r2SCAN+rVV10 with HSE06 band edges predicts that P6422 TaSi2(10-10) on Pnnm RuSb2(010) (remark: this method failed a lab check: a barrier's change between two metals on one substrate) has a φ_Bn of -0.0874 eV and a φ_Bp of 0.609 eV.
r2SCAN+rVV10 with HSE06 band edges predicts that tetragonal Ta2Ni (101) on a rhombohedral MgCN2 (01-12) substrate (remark: this method failed a lab check: a barrier's change between two metals on one substrate) has a φ_Bn of 1.72 eV and a φ_Bp of 3.30 eV.